Calculations on a neutral Zr vacancy (site 3 of 4) in Zr7C2N5 (C2/m) (42-atom cell, from the pure elements) with r²SCAN+SOC (remark: doubtful: it includes the strain energy of another functional's geometry) yield a defect formation enthalpy ΔH$_{f}$ of 5.72 eV. Calculations on a neutral Cu interstitial in Al$_{4}$AsGa$_{3}$P$_{6}$ (#160) (56-atom host supercell, chemical potentials taken from the elemental phases) with vdW-DF-C09 (remark: doubtful: it includes the strain energy of another functional's geometry) yield a defect formation enthalpy ΔH$_{f}$ of 1.99 eV.